Calculations on rhombohedral Mg2SnGeO6 in R3, rhombohedral with DFT (PBEsol) yield a ΔEf of -2.20 eV atom⁻¹.
With DFT (PBEsol), we obtain for monoclinic Ga3AsSb2 in Cc, monoclinic (Cc order) a ΔEf of -0.18 eV atom⁻¹.
With PBE+D3, we obtain for cubic Al3Te4 in Fd-3m, cubic a ΔEf of -0.32 eV atom⁻¹.
With PET-OMat-S (machine-learned potential), we obtain for Pd3Cd3Al2 in Pmm2 a ΔEf of -0.33 eV atom⁻¹.